DFT results

unsupported 8-cation-layer Hf0.5Zr0.5O2 (101) slab cleaved from the monoclinic P21/c phase, alternating Hf/Zr layers, coverage of 3 H2O per 41 Å² surface cell on each side
functional: one-shot HSE06 on r²SCAN+rVV10 orbitals and geometries
remark: this method missed its lab check; sensitive to the arrangement of H; the k-mesh can miss a band edge
ionisation energy from the bulk band edge (mean of both faces): 6.84 eV